Calculated properties

r2SCAN+U gives MgV5O12 in P1 an elastic constant C24 of -17.5 GPa, an elastic constant C25 of 1.6 GPa, an elastic constant C26 of -2.5 GPa, an elastic constant C34 of -7.1 GPa, an elastic constant C35 of -13.3 GPa and an elastic constant C36 of -3.8 GPa.
r²SCAN predicts that orthorhombic Ga4In2Ba in Immm has an elastic constant C44 of 26.2 GPa, an elastic constant C55 of 38.1 GPa and an elastic constant C66 of 30.3 GPa.
r²SCAN gives tetragonal Fe2Sr2OS2F2 in I4/mmm an elastic constant C11 of 164 GPa, an elastic constant C12 of 70.6 GPa, an elastic constant C13 of 48.7 GPa, an elastic constant C33 of 94.3 GPa, an elastic constant C44 of 42.7 GPa and an elastic constant C66 of 52.8 GPa.
r2SCAN+rVV10 gives Tl4ZrS4 in P-1 an elastic constant C44 of 12.9 GPa, an elastic constant C55 of 11.1 GPa, an elastic constant C66 of 13.7 GPa, an elastic constant C14 of -0.9 GPa, an elastic constant C15 of -0.2 GPa and an elastic constant C16 of 6.5 GPa.
r²SCAN predicts that ZrTi3As4 in P3m1 has an elastic constant C11 of 196 GPa, an elastic constant C12 of 79.7 GPa, an elastic constant C13 of 93.2 GPa, an elastic constant C33 of 217 GPa, an elastic constant C44 of 117 GPa and an elastic constant C14 of -3.1 GPa.
r2SCAN+rVV10 gives orthorhombic CuYSrTe2S in Cmcm an elastic constant C11 of 99.9 GPa, an elastic constant C12 of 33.5 GPa, an elastic constant C13 of 24.3 GPa, an elastic constant C22 of 85.1 GPa, an elastic constant C23 of 33.3 GPa and an elastic constant C33 of 114 GPa.
r²SCAN gives Co3C in Pnma an elastic constant C11 of 431 GPa, an elastic constant C12 of 177 GPa, an elastic constant C13 of 191 GPa, an elastic constant C22 of 369 GPa, an elastic constant C23 of 160 GPa and an elastic constant C33 of 390 GPa.
r²SCAN gives orthorhombic Zn2PtSr in Pnma an elastic constant C11 of 121 GPa, an elastic constant C12 of 59.3 GPa, an elastic constant C13 of 59.8 GPa, an elastic constant C22 of 117 GPa, an elastic constant C23 of 70.1 GPa and an elastic constant C33 of 96.3 GPa.